Calculated properties

Calculations on a Ge dangling bond back-bonded to three Ge atoms near the GeO2/Ge(001) interface (1.5 Å into the Ge from interface 2, total charge 0, reaction: Ge• + HF → Ge-F + H) with HISS (remark: one path at one site in one model; the released atom ends up bonded, not free; the reactants have a lower arrangement; not checked against measurements) yield an EIS relative to neutral DB + HF(g) of 0.08 eV.